Calculated properties

According to r²SCAN molecular dynamics, the recoil ejection of GeHSiCl3 from the surface of H-terminated Si0.5Ge0.5(100)-(2×1) (one H per dimer atom) after addition of 3.3 HCl per nm² (collective outward surface-normal recoil of 9.963 eV on GeHSiCl3, 1 Ge-Ge and 1 Ge-Si substrate bonds, Ge 3.46 Å below the highest atom, 1.22 nm² cell, 0 K, one trajectory) has a rise of the GeHSiCl3 (at 178.99 fs) of 3.53 Å.
According to HSE06, C on O's site in α-Al2O3 in R-3c (remark: an unsure finite-size correction; the carriers may be the host's own; a charge may not be stable; the host's gap may be too narrow) has a transition level above valence band (+6/+5) of 0.30 eV and a transition level below conduction band (+6/+5) of 7.82 eV.
At the G0W0@ωB97X-D3(BJ)//ωB97X-D3(BJ) level, gaseous NiCl2(NHMe2) (name: dichloro(dimethylamine)nickel) (remark: not checked against measurements) shows a binding energy of occupied level 1 (counted from the highest, with levels of like energy grouped) of 10.1 eV, a binding energy of occupied level 2 (counted from the highest, with levels of like energy grouped) of 10.2 eV, a binding energy of occupied level 3 (counted from the highest, with levels of like energy grouped) of 10.5 eV, a binding energy of occupied level 4 (counted from the highest, with levels of like energy grouped) of 10.7 eV, a binding energy of occupied level 5 (counted from the highest, with levels of like energy grouped) of 10.9 eV and a binding energy of occupied level 6 (counted from the highest, with levels of like energy grouped) of 11.1 eV.
At the r²SCAN ΔSCF on r²SCAN+rVV10 geometries level, a C atom (bonded to 3 H and Ga; C-Ga 1.94 Å) of intact adsorbed GaMe3 on non-crystalline HfO2 carrying 6.7 fluorine atoms per nm² of surface (areal coverage of 0.84 per square nanometer) (remark: its lab check passed, but had no case like this; one small patch, and a learned potential made the glass; the surface is metastable, as it has a lower form) shows a core-level C 1s binding energy (from the vacuum level of the adsorbate-free surface, calibrated to one measured line) of 288.77 eV.
According to HSE06 on r²SCAN geometries, an O atom (bonded to 2 In and 1 Zn; 2.78 Å from the defect) at an O vacancy holding two H (charge 0; as two H on metals; the missing O was bonded to 2 Ga and 1 Zn; nearest metals Ga at 1.6 Å, Ga at 2.1 Å, Zn at 2.1 Å, Ga at 3.2 Å and In at 3.5 Å) in amorphous In-Ga-Zn oxide (In:Ga:Zn = 10:1:1) (remark: such values missed their lab check; a learned potential made the glass; includes a lasting rearrangement of the glass) has a quadrupole coupling C_Q of ¹⁷O of 2.75 MHz.
At the r²SCAN ΔSCF on r²SCAN+rVV10 geometries level, a Mn atom (in C5H5Mn; bonded to 5 C, and to 2 O of the surface) of the adsorbed product of the step O-H* + MnCp2 → O-Mn(C5H5)* + CpH on (101)-oriented α-cristobalite SiO2 with a single-silanol surface concentration of 4.9 × 10¹⁴ cm⁻² (areal coverage of 0.61 per square nanometer) (remark: its lab check passed, but had no case like this; its calibration, in a metal, may not carry over; the product may have lower forms; less sure, as electrons probably drifted into a level that the hole pulls down; about the mean of a spin-split line; less sure for a transition metal in a compound) shows a core-level Mn 2p3/2 binding energy (from the vacuum level of the adsorbate-free surface, calibrated to one measured line) of 646.27 eV.
At the r²SCAN+rVV10//rev-vdW-DF2 level, the reaction HCN* → CN* + H* on Ir(111) precovered with 6.8 CN per nm² (1.03 nm² cell) (remark: the same calculation in rev-vdW-DF2 missed its lab check on clean surfaces' barriers; the layer rearranges into a higher form than its reference, and a lower one may exist; the barrier may be too high, as the path starts above the reactants' lowest state; the search may have missed a lower arrangement of the layer) shows a reverse activation barrier from the separately adsorbed products of 0.70 eV.
At the RPBE//r²SCAN+rVV10 level, the removal of one surface atom as Pd(g) on bare Pd(111) following chlorine adsorption, 3.8 × 10¹⁴ cm⁻² Cl added (0.79 nm² slab cell) (remark: not checked against measurements; an upper bound; its electronic state is in doubt; r2SCAN+rVV10's magnetism here may be an artefact) shows a removal energy (at the easiest site found, with any ligands taken from the surface) of 3.52 eV.
According to HSE06 on r²SCAN geometries, a Zn atom (neighbours O at 1.93, 1.97 and 2.00 Å; H at 1.68 Å; nearest metal Zn at 2.77 Å; 1.68 Å from the defect) at an O vacancy holding one H (charge +1; as H on metal; the missing O was bonded to 1 In and 2 Zn; nearest metals Zn at 1.7 Å, Zn at 1.9 Å, In at 2.2 Å, Zn at 3.3 Å and Zn at 3.5 Å) in amorphous In-Zn-O with In:Zn = 1:1 (remark: such values missed their lab check; a learned potential made the glass) has a quadrupole coupling C_Q of ⁶⁷Zn of 17.3 MHz and a field-gradient asymmetry η of 0.52.
At the HSE06 level, a Ga dangling bond (backed by two As and one O) with added SH near the interface of Al2O3 on cation-terminated In0.5Ga0.5As(001) (0.4 Å from interface 1 into the In0.5Ga0.5As, whose upper (001) face is cation-terminated and abuts Al2O3) (remark: one site in one model; the site was built around H, so may be tight; a lower structure may be missing; not checked against measurements) shows a passivation reaction energy (negative if exothermic) exchanging atoms with orthorhombic S8 and H2 molecules (Fermi level at mid-gap of In0.5Ga0.5As) of -1.04 eV and a passivation reaction energy (negative if exothermic) from H2S, releasing 1/2 H2 (Fermi level at mid-gap of In0.5Ga0.5As) of -0.62 eV.
According to r2SCAN, InAlP2:Ge (P-4m2, [Ge] = 6.8×10²⁰ cm⁻³, 6.25% of In sites) (ordered alloy, periodically repeated neutral dopants, lattice constants fixed at the undoped r2SCAN values, no SOC) (remark: not checked against measurements) has a calculated mean energy of the majority-spin Ge s level in the gap (above the valence band edge) of 1.61 eV, a calculated bottom of the majority-spin Ge s level in the gap (above the valence band edge) of 1.52 eV, a calculated top of the majority-spin Ge s level in the gap (above the valence band edge) of 1.67 eV, a filling of the majority-spin Ge s level in the gap of 96 % and a share on Ge of the majority-spin Ge s level in the gap of 27 %.
According to rev-vdW-DF2, H migration at Mo(111) (toward the bulk) (weakest-bound atom of a 15.5 atoms/nm² H adlayer (8 per supercell), from its preferred adsorption site to its preferred subsurface site in the top 2.15 Å, others still adsorbed) (remark: not checked against measurements; a lower route may have been missed) has an overall barrier (without zero-point energy) of 0.89 eV.
At the r²SCAN+rVV10 level, the P21/c monoclinic phase of ZrO2 with N dopants at 3.12% of anion sites and charge-neutralizing O vacancies at 1.56% of sites (in-plane lattice fixed to that of the (111)-oriented polar phase under -2% biaxial strain, own lowest-energy orientation, Zr32O61N2 supercell) (remark: the monoclinic phase is strongly distorted) shows a mean Bader charge of O of -1.34 e.
At the r²SCAN molecular dynamics level, a recoiling B atom in BN (hexagonal BN structure, bonded to 3 N, 192-atom cell at 0 K, at r2SCAN+rVV10's lattice, kicked along [1 -0.49 -0.51 -0.02], 31° from pointing at a bonded neighbour, on a line that passes 0.1 Å from the B atom 2.5 Å ahead) (remark: not checked against measurements; from the kinematics of one head-on collision with a free atom) shows a minimum H ion energy to give the threshold recoil (for any lasting damage) of 207 eV, a minimum He ion energy to give the threshold recoil (for any lasting damage) of 81.8 eV, a minimum B ion energy to give the threshold recoil (for any lasting damage) of 64.5 eV, a minimum F ion energy to give the threshold recoil (for any lasting damage) of 69.8 eV, a minimum Ar ion energy to give the threshold recoil (for any lasting damage) of 96.2 eV and a minimum As ion energy to give the threshold recoil (for any lasting damage) of 146 eV.
According to RPBE on r²SCAN geometries, substitutional Pt on the Ru site in amorphous Ru50Ta50 (averaged over sites) (remark: not checked against measurements; a learned potential made the glass; only 2 sites gave a value) has a substitution energy (against bulk Pt and bulk Ru) of -0.70 eV.
According to HSE06, Tc on Ge's site in rutile GeO2 in P42/mnm (net spin 1 μB at charge +2 and 2 μB at charge +1) has a mass-weighted displacement ΔQ between the charge states (+2/+1) of 0.97 amu^½ Å and a largest displacement of an atom between the charge states (+2/+1) of 0.07 Å.
At the HSE06 level, Nb at the Zr position neighboring Sc at the Zr position in monoclinic ZrO2 in P2_1/c, no. 14 (charge -1, spin 1/2, about C1 symmetry, nucleus: Zr with 7 O at 2.06 to 2.27 Å, 3.32 Å from the atom with the most spin) (remark: not checked against measurements) shows a quadrupole coupling eQVzz/h of ⁹¹Zr of -22.1 MHz and a field-gradient asymmetry η of 0.22.
At the r2SCAN level, C on O's site near the interface of amorphous Al2O3 on amorphous InGaZnO4 (1.2 Å into the amorphous InGaZnO4 from interface 1) (remark: one site in one model; one charge is only metastable; the glass itself may hold the carrier; a nearby site is lower; a lower state of another sort isn't counted; includes a wider rearrangement of the stack; an unsure charge correction; the same calculation in HSE06 missed its lab check) shows a transition level above valence band of amorphous InGaZnO4 (+5/+4) of -0.20 eV.
At the HSE06 level, interstitial H near the interface of SiO2 on Si(001) under 1.5% biaxial tension (1.2 Å into the amorphous SiO2 from interface 1, bonded to 1 Si at charge +1, bonded to 1 H at charge -1) (remark: one site in one model; includes a wider rearrangement of the stack; its rebonding leaves an atom further out short of a bond; the defect moves or rebonds away from this site; the H stays a proton, with its electrons on the stack's own atoms; not converged with the cell's size; its depth differs with its charge; this method missed its lab check) shows an effective correlation energy U (charge 0) of -0.50 eV.
At the r2SCAN level, a Zn atom (bonded to 4 O; 3.40 Å from the defect) at interstitial H (charge -1; as a hydroxyl; nearest metals Ga at 2.6 Å, Ga at 2.6 Å, Ga at 2.8 Å, Ga at 3.4 Å and Zn at 3.4 Å) in amorphous mixed oxide of indium, gallium and zinc in the atomic proportions 2:3:1 (remark: not checked against measurements; a learned potential made the glass; it may ionize in a larger cell; metals trap two of the electrons, and in HSE06 such forms are almost never as stable as charge +1; without the cell's charged background, about 0.2 eV higher per unit of positive charge; with the core hole its sign may differ) shows an initial-state Zn 1s binding-energy shift (relative to its element's mean in the defect-free film) of 0.15 eV and an initial-state Zn 1s binding-energy shift (relative to the same atom without the defect) of 0.19 eV.
At the harmonic transition-state theory on RPBE//rev-vdW-DF2 level, the reaction Hf(CH3O)(MeCp)2(CH3)* → Hf(CH3O)(MeCp)2* + CH3* on Hf/N-terminated HfN(100) (remark: DFT didn't follow the whole path) shows a log10 of the backward rate constant in s⁻¹ (300 °C, per site at unit coverages) of 0.8 and a log10 of the reaction probability per collision from the gas (300 °C) of -18.8.
According to harmonic transition-state theory on r²SCAN+rVV10//rev-vdW-DF2, the splitting of adsorbed TaI5 into adsorbed TaI4 and one iodine adatom on Si-terminated TaSi2(10-12) with silicon predeposited at an areal density of 11.8 atoms/nm² (slab cell with a surface area of 1.53 nm²) (remark: the same calculation in rev-vdW-DF2 missed its lab check on clean surfaces' barriers; an adsorbed state may be short-lived; the saddle has no imaginary mode on a rigid slab; may be too fast, as any rise to the separated fragments isn't counted) has a log10 of the forward rate constant in s⁻¹ (200 °C) of 8.8, a log10 of the forward rate constant in s⁻¹ (300 °C) of 9.4 and a log10 of the forward rate constant in s⁻¹ (400 °C) of 9.8.
According to r²SCAN on HSE06 geometries, Zn at a substitutional site neighboring Cr at an interstitial site in Si (charge 0, spin 2, about Cs symmetry, nucleus: Si with 4 Si at 2.33 to 2.42 Å and 1 Cr at 2.54 Å, 2.54 Å from the atom with the most spin, mean of 2 alike) has a net spin on the atom (in its Voronoi cell) of 0.078 electrons.
At the r2SCAN level, an O atom (bonded to 1 In and 2 Ga; 2.75 Å from the defect) at interstitial H (charge +1; as a hydroxyl; nearest metals Ga at 2.4 Å, Ga at 2.4 Å, In at 2.8 Å, In at 2.9 Å and Ga at 3.0 Å) in amorphous In-Ga oxide (In:Ga = 1:1) (remark: not checked against measurements; a learned potential made the glass; includes a lasting rearrangement of the glass; without the cell's charged background, about 0.2 eV higher per unit of positive charge; with the core hole its sign may differ) shows an initial-state O 1s binding-energy shift (relative to its element's mean in the defect-free film) of 0.13 eV and an initial-state O 1s binding-energy shift (relative to the same atom without the defect) of 0.03 eV.
According to RPBE, a 6-atom Fe cluster on bare ZrN(100) (unreacted with the surface) (remark: the same calculation in r2SCAN+rVV10 missed its lab check; its magnetic state differs between methods; the flat form isn't level) has an energy of the heaped or upright form less the flat-lying form of -0.53 eV.
At the r2SCAN level, O at the C position neighboring S at the C position in 4H-SiC (4H polytype, charge 0, C1 symmetry, local vibrational mode: the only one, an asymmetric Si-O-Si stretch) (remark: the structure may be metastable in r2SCAN) shows an isotope shift of the harmonic wavenumber (¹⁸O in place of ¹⁶O at the defect's O) of -36.3 cm-1.
At the DD-RSH-CAM level, Er on Al's site in rhombohedral LaAlO3 in R-3c (remark: this charge state isn't settled) shows a distance from the Er atom to its nearest neighbour, O (charge +2) of 2.02 Å and a displacement of the Er atom from the lattice site (charge +2) of 0.15 Å.
At the HSE06 ΔSCF on r²SCAN+rVV10 geometries level, an F atom (in F3Si; bonded to Si, and to Si of the surface) of reacted SiF4 (split into F3Si (on N and Si) and F (on Si)) on clean β-Si3N4(0001) surface (areal coverage of 0.67 per square nanometer) (remark: its lab check passed, but had no case like this; the surface is metastable, as it has a lower form; other products may be lower) shows a core-level F 1s binding energy (from the vacuum level of the adsorbate-free surface, calibrated to one measured line) of 694.69 eV.
According to LAK on r²SCAN geometries, an In atom (bonded to 6 O; 3.98 Å from the defect) at an O vacancy with one H 3.5 Å away (charge -1; as H on metal; the missing O was bonded to 2 In and 1 Ga; the metals nearest to the vacant site are In at 1.7 Å, In at 1.8 Å, In at 2.1 Å, In at 3.0 Å and In at 3.6 Å) in amorphous mixed oxide of indium, gallium and zinc in the atomic proportions 4:1:1 (remark: such values missed their lab check, which had only other elements; a learned potential made the glass; it may ionize in a larger cell; metals trap two of the electrons, and in HSE06 such forms are almost never as stable as charge +1) has a quadrupole coupling C_Q of ¹¹⁵In of 165 MHz.
According to r²SCAN+rVV10 on rev-vdW-DF2 geometries, an ordered monolayer of the thiol C12H26S (R-SH → RS* + ½ H2, R = dodecyl) on bare Co(0001) (3.81 molecules per nm², 1 per cell) (remark: this kind of calculation missed its lab check; such changes were mostly too negative) has a change in work function on coating of -1.88 eV.
According to PBEsol on HSE06 geometries, Al at the Zr position neighboring Si at the Hf position in ordered Hf0.5Zr0.5O2 in Pc, no. 7 (polar orthorhombic phase, Hf and Zr in alternate (001) planes, charge 0, spin 1/2, about C1 symmetry, nucleus: Al with 6 O at 1.91 to 2.12 Å, part of the defect, 4.34 Å from the atom with the most spin) (remark: a lower, rearranged state exists; the isotropic part lacks core polarization) has an isotropic ²⁷Al hyperfine coupling a of -0.45 MHz and an axial ²⁷Al hyperfine coupling b (A∥ = a + 2b) of 0.20 MHz.
According to RPBE on PBEsol geometries, mixed 1/2⟨111⟩ dislocation (character angle 71°) with an Ta interstitial in Ta in Im-3m, no. 229 (1/2⟨111⟩(110) slip system, dislocation line along ⟨111⟩, one defect every 8.5 Å along the dislocation) (remark: the same calculation in r2SCAN missed its lab check; may not be converged with the cell's size) has a binding energy to the dislocation (positive if they attract) of 3.85 eV.